Simulation summary

Within WC, ordered MgSi0.5Ge0.5O3 in C2/m, #12 (remark: doubtful: it includes the strain energy of another functional's geometry) is found to have a ΔE_mix vs. Cmcm MgSiO3 and Cmcm MgGeO3 of 9.307 meV/atom.